Calculated properties

DFT (PBEsol) run on NiRb3O2 (100) (space group P42/mnm, No. 136), film thickness 12.5 Å finished: work function = 1.9 eV
DFT (PBEsol) run on AuMgKSe2 (space group P2/c, No. 13), neutral magnesium-on-gold antisite defect, 30-atom host supercell, chemical potentials taken from the elemental phases (remark: doubtful) finished: formation energy E_f = -0.6 eV
BEEF-vdW run on Al2AgAu2La (space group P-3m1, No. 164), neutral carbon interstitial defect, 24-atom host supercell finished: DOS within ~0.4 eV of EF = 0.433 states/eV per atom
DFT (PBEsol) run on Ag2SrTe2 (space group C2/c, No. 15) finished: atomic volume = 30 A^3/atom
r2SCAN+SOC run on BiIn7Au4 (space group P-43m, No. 215), substitutional cadmium impurity at the indium site (site 1 of 3), substituted fraction x = 1/14 (remark: doubtful: it includes the strain energy of another functional's geometry) finished: energy of substitution = 0.0 eV
optB86b-vdW run on AlB2-type MgB2 (space group P6/mmm), (10-11) surface, 6.3 Å film finished: DOS within ~0.2 eV of EF = 0.387 states/eV per atom
HSE06 hybrid DFT run on ZrHf3N3 (11-20) (space group R3m, No. 160), film thickness 6.4 Å (remark: doubtful: it includes the strain energy of another functional's geometry) finished: E_surf = 2.5 J m⁻²
r2SCAN+SOC run on W3Si5C8 (space group Cm, No. 8), substitutional gallium impurity at the silicon site (site 5 of 5), substituted fraction x = 1/10 (remark: doubtful: it includes the strain energy of another functional's geometry) finished: energy of substitution = 1.3 eV
HSE06 hybrid DFT run on NbP2 (space group C2/m), (010) surface, 6.5 Å film (remark: doubtful) finished: work function = 4.7 eV
DFT (PBEsol) run on Hf5ScN6 (space group C2/m, No. 12), substitutional sulfur impurity at the nitrogen site (site 1 of 2), substituted fraction x = 1/18 finished: energy of substitution = 2.8 eV
r2SCAN meta-GGA run on AgAu2 (space group I4/mmm, No. 139), substitutional platinum impurity at the silver site, substituted fraction x = 1/9 (remark: doubtful) finished: DOS within ~0.4 eV of EF = 0.238 states/eV per atom
MS1 run on Pt2B (010) (space group Fddd, No. 70), film thickness 10.7 Å (remark: doubtful: it includes the strain energy of another functional's geometry) finished: E_surf = 1.6 J m⁻²
DFT-LDA run on 2H-MoSSe, freestanding sheet, 2 monolayers finished: hole effective mass mh* harmonically averaged over directions = 1.311 m_e
MS1 run on Hf2GaC (space group R3m), neutral Hf-on-Ga antisite, 28-atom cell, from the pure elements (remark: doubtful: it includes the strain energy of another functional's geometry) finished: formation energy E_f = 1.8 eV
HSE12s run on Pd9ZrCa2 (space group P4/mmm, No. 123), neutral palladium vacancy (site 2 of 4), 24-atom host supercell finished: DOS within ~0.4 eV of EF = 0.258 states/eV per atom
r2SCAN meta-GGA run on Ti6C2N (space group P42/mnm), (101) surface, 8.7 Å film finished: work function = 3.3 eV